According to HSE06, CaNbF7 (P21/m) has a theoretical band gap of 6.8 eV. At the r2SCAN shifted to the HSE06 gap level, GaNb(PO4)2(SO4) (Cc) shows an onset of direct absorption at 1 per μm of 4.46 eV, a theoretical onset above band gap of 0.07 eV, an onset of direct absorption at 10 per μm of 4.73 eV, a direct absorption at 589 nm of 0.00 per μm and an efficiency of an ideal solar cell 0.5 μm thick by direct absorption of 0.0 %. At the r2SCAN level, La3Pd7P4 (C2/m) shows a formation energy of -1.1 eV per atom. At the HSE06 level, tetragonal CH3EuO7S (P4_3) shows a theoretical band gap of 2.8 eV. At the r2SCAN level, monoclinic Ta5Mo3 (P2/m) shows a volume of 17 Å³ per atom. At the r2SCAN level, tetragonal NiPdIn4 (I4/mcm) shows a mean Bader charge (Ni) of -0.44 e, a mean Bader charge (Pd) of -0.71 e and a mean Bader charge (In) of 0.29 e. At the r2SCAN+rVV10 shifted to the HSE06 gap level, monoclinic TlNbOI4 (C2) shows a theoretical onset above band gap of 0.29 eV, an onset of direct absorption at 10 per μm of 1.76 eV, a direct absorption at 589 nm of 31 per μm and an efficiency of an ideal solar cell 0.5 μm thick by direct absorption of 23.0 %. At the r2SCAN shifted to the HSE06 gap level, CsPrCr2O8 (P-3m1) shows a refractive index at long wavelengths of 1.84, an electronic permittivity of 3.40, a refractive index at 589 nm of 1.91, a birefringence at long wavelengths of 0.032, a birefringence at 589 nm of 0.028 and a Abbe number of 17.